Simulation summary

| compound | symmetry | system | functional | remark | result |
|---|---|---|---|---|---|
| amorphous In-Ga-Zn-O (In:Ga:Zn = 1:1:2) | - | O atom (bonded to 2 Ga and 1 Zn; 3.45 Å from the defect) at interstitial H (charge -1; as H on metal; nearest metals Ga at 1.6 Å, Ga at 2.4 Å, In at 2.4 Å, Zn at 2.5 Å and Zn at 3.2 Å) | DFT-r2SCAN | such values missed their lab check; a learned potential made the glass; usually not the lowest form at this charge | quadrupole coupling C_Q of ¹⁷O 5.81 MHz; field-gradient asymmetry η 0.40 |
| elementary step cyclo[CCH2CH2CHCHCH2CH2CH]* → cyclo[CCH2CH2CHCHCHCH2CH]* + H* on the Rh(211) surface | - | - | harmonic transition-state theory on RPBE//rev-vdW-DF2 | - | log10 of the forward rate constant in s⁻¹ (200 °C) 7.8; log10 of the forward rate constant in s⁻¹ (300 °C) 8.7; log10 of the forward rate constant in s⁻¹ (400 °C) 9.3; log10 of the backward rate constant in s⁻¹ (300 °C, per site at unit coverages) 6.4 |
| bare Ru(0001) | - | reaction [C4H9S]* + Hf(MeCp)2Me(OMe) → Me* + [C4H9S]Hf(MeCp)2(OMe) (Hf(MeCp)2Me(OMe) = methoxo(methyl)bis(methylcyclopentadienyl)hafnium) at a full inhibitor layer of butanethiol (bound by BuSH → C4H9S* + ½ H2; 5.7 per nm²), 1.57 nm² cell, gas at 10 Pa | transition-state theory on rev-vdW-DF2//r2SCAN+rVV10 | not checked against measurements; an inhibitor lifts off the surface, over an unknown barrier; from a constrained structure, not a true saddle; with estimated vibrations | log10 of the rate constant of the reaction from the adsorbed state in s⁻¹ (250 °C) -56.6 |
| gas-phase reaction RuF3 + SiH4 → RuHF2 + SiH3F | - | - | transition-state theory on CCSD(T)//PBE0-D3(BJ) | not checked against measurements; the reactants first form a complex; oxidative addition wasn't searched | log10 of the rate per molecule in s⁻¹ under 100 Pa of the co-reactant (300 °C) 6.3; log10 of the rate per molecule in s⁻¹ under 100 Pa of the co-reactant (400 °C) 5.8 |
| reaction Ni(CH2CHCH2)2(g) + 2 SiH4(g) → NiSi2(s) + 2 CH3CHCH2(g) + 3 H2(g) | - | - | CCSD(T) with measured sublimation enthalpies and rev-vdW-DF2's formation energy of the solid | - | reaction enthalpy at 298 K -3.02 eV |
| 2×1 reconstruction of Si(100) with one OH and one H coadsorbed on each dimer and OH at the same end of every dimer in a row | - | reaction OH* + BuSH → SBu* + H2O (BuSH = butanethiol), 1.18 nm² cell, gas at 10 Pa | transition-state theory on HSE06-D3(BJ)//r2SCAN+rVV10 | r2SCAN+rVV10 missed its lab check on sticking probabilities | log10 of the net rate per site in s⁻¹, ignoring competing reactions (150 °C) -6.8; log10 of the net rate per site in s⁻¹, ignoring competing reactions (250 °C) -5.9; log10 of the net rate per site in s⁻¹, ignoring competing reactions (350 °C) -5.2; log10 of the net rate per site in s⁻¹, ignoring competing reactions (450 °C) -4.7 |
| N-doped amorphous In-Zn-O (one N_O, In:Zn = 5:1) | - | at an O site originally bonded to Zn at 2.07 Å, In at 2.16 Å, In at 2.19 Å, In at 2.33 Å | HISS | a learned potential made the glass; not checked against measurements, and a related check on crystals missed; a single hole may be bound too weakly; one site in one model | transition level below conduction band (0/-1) 1.15 eV; transition level above valence band (0/-1) 1.65 eV |
| gas-phase reaction Al(CH3)3 + cyclo[OSiH2OSiH2] → Al(OSiH2OSiH2CH3)(CH3)2 | - | second reactant: a molecular model of a siloxane ring of two Si; surface modeled: silica | PBE0-D3(BJ)//ωB97X-D3(BJ) | not checked against measurements | activation enthalpy at 298 K (from separated reactants, singlet path) -64.3 kJ/mol |
| Σ3 (111)[1-10] symmetric tilt grain boundary in fcc Ir | - | pulled along its normal at 0 K with the lateral lattice held, 12-site bicrystal 2.7 Å across at its narrowest with boundaries 13 Å apart, 450 eV cutoff, strain counted from the clean bicrystal's length | DFT-r2SCAN | not fully relaxed | radius of the largest void, to the nearest nucleus (at 15% strain) 2.3 Å; largest lateral slip between neighbouring atoms (at 15% strain) 0.6 Å |
| zinc blende AlP | F-43m, no. 216 | - | rev-vdW-DF2 | has imaginary modes | volume 21 Å³ per atom |
| amorphous InGaZnO4 of low density (4.75 g/cm³) | - | O atom (neighbours Ga at 1.80 Å (which has 3 O), Ga at 1.86 Å (4 O), Zn at 2.01 Å (4 O); 2.18 Å from the defect) at an O vacancy (charge +2; the missing O was bonded to 1 In, 1 Ga and 1 Zn; nearest metals Zn at 1.9 Å, In at 2.2 Å, Ga at 2.5 Å, Ga at 3.2 Å and Ga at 3.3 Å), 1 eV broadening, energy scale calibrated to ZnO's measured peak | LAK with a full core hole on r2SCAN geometries | such values missed their lab check; a learned potential made the glass | onset of the O K-edge absorption (where the cross-section reaches 0.25 Mb) 532.09 eV; centroid of the O K-edge absorption (over 528 to 548 eV) 538.46 eV; peak energy of the O K-edge absorption (1st of 2 peaks) 533.8 eV; peak energy of the O K-edge absorption (2nd of 2 peaks) 537.5 eV |
| the reaction CHCHC* → CHC* + CH* on Si-terminated tetragonal MoSi2(112) | - | - | harmonic transition-state theory on optB88-vdW//rev-vdW-DF2 | the same calculation in rev-vdW-DF2 missed its lab check on barriers; the surface itself rearranges; a much lower path may exist | log10 of the backward rate constant in s⁻¹ (300 °C, per site at unit coverages) -7.0 |
| amorphous Si3N4 surface with 4.3 NH2 nm⁻² and 4.3 NH nm⁻² | - | reaction [C11H19O2]* + Mo(CO)6 → [C11H19O2]Mo(CO)5* + CO at a full inhibitor layer of 2,2,6,6-tetramethyl-3,5-heptanedione (enol) (bound by Hthd + NH2* → C11H19O2* + NH3; 1.7 per nm²), less one molecule per cell,, 1.16 nm² cell | r2SCAN+rVV10 | not checked against measurements; its edge-sharing tetrahedra may be unusually reactive; one patch of a glass that a learned potential made; the reference layer relaxed to a lower form; the slab has a lower form | transition-state energy (relative to the separated reactants) 1.01 eV; activation barrier (from the adsorbed state) 1.67 eV; reaction energy (from the separated reactants to the adsorbed products) 0.42 eV; reaction energy (from the separated reactants to the separated products) 0.73 eV |
| cubic diamond (C) | - | B–vacancy pair, charge 0, spin 1/2, about Cs symmetry, nucleus: C with 4 C at 1.50 to 1.56 Å, 1.5 Å from the atom with the most spin, mean of 2 alike | PBEsol on HSE06 geometries | may be spin-contaminated | isotropic ¹³C hyperfine coupling a -10.5 MHz; axial ¹³C hyperfine coupling b (A∥ = a + 2b) 1.01 MHz; net spin on the atom (in its Voronoi cell) 0.001 electrons |
| a-InGaZnO (In:Ga:Zn = 3:2:1) with one O atom replaced by N | - | at an O site originally bonded to Ga at 2.00 Å, In at 2.15 Å, In at 2.17 Å, In at 2.23 Å | HISS | a learned potential made the glass; not checked against measurements, and a related check on crystals missed; one site in one model | reaction energy of filling the O vacancy (negative if favourable) (from ½N2, charge 0 when empty and -1 when filled, Fermi level at the conduction band minimum) -0.05 eV; reaction energy of filling the O vacancy (negative if favourable) (from ½N2, charge +2 when empty and -1 when filled, Fermi level at the conduction band minimum) 0.01 eV |
| InHf2C MAX phase | P63/mmc, no. 194 | r2SCAN structure | LAK + Boltzmann transport with a constant relaxation time | the same calculation in r2SCAN missed its lab check on Hall coefficients for a constant mean free path; the mean Hall coefficient's sign depends on the scattering that is assumed; so anisotropic that a polycrystal's value can lie far from the mean | ordinary weak-field Hall coefficient at 295 K (negative if electron-like) (field along a) -5.45 ×10⁻¹⁰ m³/C; ordinary weak-field Hall coefficient at 295 K (negative if electron-like) (field along c) 1.64 ×10⁻¹⁰ m³/C; ordinary weak-field Hall coefficient at 295 K (negative if electron-like) (averaged over directions) -3.09 ×10⁻¹⁰ m³/C |
| Ca-doped polar orthorhombic HfO2 (Pca2₁) with Ca on 3.12% of cation sites and charge-compensating vacancies on 1.56% of O sites | - | (111) film at +2% biaxial strain, one quasi-random Hf31CaO63 cell | DFT-r2SCAN | not checked against measurements | lattice constant a 5.300 Å; lattice constant b 5.076 Å; lattice constant c 5.109 Å |
| the gas-phase reaction Cu(acac)(C2H4) → Cu(acac) + C2H4 | - | acac: acetylacetonato | a collision-limit estimate on r2SCAN-D4//PBE0-D3(BJ) | not checked against measurements | log10 of an upper bound on the high-pressure rate constant in s⁻¹ (200 °C) -3.2; log10 of an upper bound on the high-pressure rate constant in s⁻¹ (300 °C) 0.5; log10 of an upper bound on the high-pressure rate constant in s⁻¹ (400 °C) 3.2 |
| amorphous In-Ga-Zn oxide (In:Ga:Zn = 1:3:2) | - | O atom (bonded to 1 Ga and 2 Zn at 1.80 to 2.00 Å), defect-free, quenched sample 4 | LAK on r2SCAN geometries | such values missed their lab check; a learned potential made the glass | quadrupole coupling C_Q of ¹⁷O 4.83 MHz |
| H/δ-Ni2Si(100), Ni-terminated, axes b < a < c | - | 1.05 nm² cell | r2SCAN+rVV10//rev-vdW-DF2 | not checked against measurements; at best metastable in rev-vdW-DF2 | mean formation energy per adsorbate (15.3 per nm², against H2(g)) -0.19 eV |
| W | Im-3m, no. 229 | substitutional Si (W site) at the 1/2⟨111⟩ dislocation of edge character, Burgers vector 1/2⟨111⟩, line along ⟨112⟩, glide plane (110), one defect per 7.7 Å of line | DFT-PBEsol | - | distance from Si to its nearest atom (in the bulk) 2.73 Å; Löwdin charge of Si (in the bulk) -0.28 e |
| gaseous Zr(NEtMe)⁺ | - | rearranged, cation of: (ethylmethylamido)zirconium | ωB97M-V//ωB97X-D3(BJ) | - | ground-state spin multiplicity 3 |
| the product complex of the gas-phase ligand exchange RhCl3 + BH3 → RhHCl2 + BH2Cl | - | singlet | ωB97M-V//ωB97X-D3(BJ) | not checked against measurements; a ground state's spin is unsure | enthalpy at 298 K relative to the separated reactants -233.4 kJ/mol |
| amorphous SiO2 with 4.1 OH groups/nm² | - | surface O atom (bonded to Si, and to Si of the adsorbate; 0.3 Å below the adsorbate-free surface's top heavy atom; one of 2 alike) beside the adsorbed product of the step O-H* + O-Si(nPr)(OMe)2* → (O)2Si(nPr)(OMe)* + MeOH (earlier: Si(nPr)(OMe)3 binds at O-H and loses OMe as MeOH), coverage 0.69 per nm² | r2SCAN on r2SCAN+rVV10 geometries | one small patch, and a learned potential made the glass; the surface is metastable, as it has a lower form; the product may have lower forms | Bader charge of O (ground state) -1.61 e; Bader charge of O (with the core hole, counting its charge) -0.90 e; range of the initial-state O 1s shifts over the like atoms (highest less lowest) 0.22 eV |
| Si2H6* + Br* → SiH3SiH2* + HBr* on Si-terminated NbSi2(10-12) | - | - | RPBE//rev-vdW-DF2 | - | activation barrier from the separately adsorbed reactants 1.45 eV |
| gaseous PdH2 | - | name: palladium dihydride | B2GP-PLYP-D3(BJ)//ωB97X-D3(BJ) | not checked against measurements; a species has a lower, rearranged form; spin-contaminated | vertical ionization energy 9.42 eV |
| gas-phase dissociation InMe2(NiPr2)⁺ → InMe(NiPr2)⁺ + CH3 | - | - | ωB97M-V//ωB97X-D3(BJ) | not checked against measurements | dissociation energy at 0 K 1.66 eV |
| ZnTe | - | Re incorporated on the Zn sublattice | DD-RSH-CAM | - | distance from the Re atom to its nearest neighbour, Te (charge +2) 2.60 Å; displacement of the Re atom from the lattice site (charge +2) 0.07 Å; distance from the Re atom to its nearest neighbour, Te (charge +1) 2.57 Å; displacement of the Re atom from the lattice site (charge +1) 0.06 Å; distance from the Re atom to its nearest neighbour, Te (charge 0) 2.70 Å; displacement of the Re atom from the lattice site (charge 0) 0.04 Å |
| amorphous In-Ga-Zn-O (In:Ga:Zn = 10:1:1) | - | In atom (neighbours O at 2.13, 2.15, 2.16 and 2.17 Å; H at 1.82 Å; nearest metal In at 3.17 Å; 1.82 Å from the defect) at an O vacancy holding one H (charge -1; as H on metal; the missing O was bonded to 3 In; nearest metals In at 2.1 Å, In at 2.2 Å, In at 2.3 Å, In at 2.6 Å and In at 3.6 Å) | DFT-r2SCAN | not checked against measurements; a learned potential made the glass; it may ionize in a larger cell; metals trap two of the electrons, and in HSE06 such forms are almost never as stable as charge +1; without the cell's charged background, about 0.2 eV higher per unit of positive charge; with the core hole its sign may differ | initial-state In 1s binding-energy shift (relative to its element's mean in the defect-free film) 0.55 eV; initial-state In 1s binding-energy shift (relative to the same atom without the defect) 0.43 eV |
| a 5-atom Sn cluster on monolayer WSe2 | - | lowest form found, unreacted with the surface | DFT-PBEsol | the same calculation in r2SCAN+rVV10 missed its lab check; the program warned about an electronic state; a cluster changed between flat and heaped in this method | binding energy per atom against free atoms (positive if bound) 2.81 eV |
| gas-phase protolysis Rh(C2H4)2Cp + N2H4 → Rh(NH2NH)(C2H4)2 + CpH | - | - | transition-state theory with Eckart tunneling on ωB97M-V//ωB97X-D3(BJ) | this method missed its lab check on rates | log10 of the rate constant in cm³ molecule⁻¹ s⁻¹ (100 °C, high-pressure limit) -35.6; log10 of the rate constant in cm³ molecule⁻¹ s⁻¹ (200 °C, high-pressure limit) -31.3; log10 of the rate constant in cm³ molecule⁻¹ s⁻¹ (300 °C, high-pressure limit) -28.4; log10 of the rate constant in cm³ molecule⁻¹ s⁻¹ (400 °C, high-pressure limit) -26.3 |
| (100)-oriented δ-ZnCl2 surface | - | reaction Zn* + Cl* + C2H6(g) → Zn(C2H5)* + HCl(g) at a top Zn atom (originally bonded to 4 Cl), 1.82 nm² cell | r2SCAN+rVV10 | not checked against measurements | reaction energy of the ligand's uptake 2.22 eV |